First-principles data

The (100) face of AlB2N3 (space group I-4m2) (6.8 Å film) was studied in DFT-PBEsol, where its average nearest-neighbor distance ⟨dNN⟩ equals 1.590 Å, its slab thickness between the outermost nuclei equals 5.582 Å and its minimum distance between any two atoms equals 1.500 Å.

Within r²SCAN+SOC, ZrTiGe2Si2 (space group F222) is found to have a mean density of states in a window of roughly ±0.4 eV centred on EF of 0.340 states/eV per atom.

LuBi2O4Cl (space group P4/mmm) was studied in PBE+D4, where its calculated largest energy gap near the Fermi level equals 1.488 eV and its calculated energy gap between occupied and unoccupied states equals 1.488 eV.

Within DFT (LDA), the (110) face of zinc-blende iron mononitride (10.3 Å film) (remark: doubtful) is found to have a surface energy per unit area of 2.02 J m-2.

The V_Mn⁰ defect in half-Heusler AuMnSn (24-atom cell, from the pure elements) was studied in BLYP (remark: doubtful: it includes the strain energy of another functional's geometry), where its formation energy E_f equals -0.08 eV.

Within r²SCAN+D3(BJ), BiSbSe3 (space group R3m) (remark: doubtful: it includes the strain energy of another functional's geometry) is found to have a formation energy of -0.35 eV per atom.

A two-dimensional crystal of Si3As2P was studied in r²SCAN+D3(BJ) (remark: doubtful: it includes the strain energy of another functional's geometry), where its E_mix (reference: SiP and SiAs sheets of the same type) equals 5.807 meV/atom.

Within optB88-vdW, the (010) face of gallium aluminum phosphide (GaAl2P3) (space group Cc) (5.8 Å film) (remark: doubtful: it includes the strain energy of another functional's geometry) is found to have a surface energy per unit area of 1.10 J m-2.

Ru2Fe4CoNi5 intermetallic (space group I4mm) was studied in DFT-PBEsol (remark: doubtful: the cell and its end members may not have kept one structure), where its energy of mixing ΔE_mix (reference states: RuFe2Ni3 and RuFe2Co3, both in space group P4/mmm) equals -7.824 meV/atom.

The (110) surface of CoNiAl2 (space group P4/mmm) (4.1 Å film) was studied in DFT-PBEsol, where its mean density of states in a window of roughly ±0.2 eV centred on EF equals 0.797 states/eV per atom and its largest local spin magnetic moment μ_spin equals 0.000 Bohr magnetons.

Within DFT (LDA), the Sn_P defect in InPS4 (space group I-4) (1 in 5) is found to have a cell parameter a of 5.436 Å, a unit-cell edge length c of 9.321 Å, an average nearest-neighbor distance at the 4-coordinate dopant site of 2.385 Å and a volume change per atom of 1.612 %.

Within DFT-r2SCAN, SnGeSi18 (space group Cm) is found to have an avg. distance from Ge to its 4 NNs of 2.382 Å and an avg. distance from Sn to its 4 NNs of 2.514 Å.

The (110) surface of GeSiO4 (space group I41md) (6.5 Å film) was studied in HSE06@PBE, where its calculated minimum vertical band gap equals 4.840 eV.

Within vdW-DF2, the (100) surface of HfGeO4 (space group Cmmm) (9.7 Å film) is found to have an ionisation energy of 7.88 eV.

Within HSE06@PBE, the (11-20) face of aluminum indium oxide (AlInO3) (space group R3c) (7.7 Å film) is found to have an ionisation energy of 7.77 eV.

Within DFT-PBEsol, a neutral N interstitial in Ti8C5 (space group R-3m) (26-atom cell, Ti-rich) is found to have a formation energy E_f of -3.98 eV.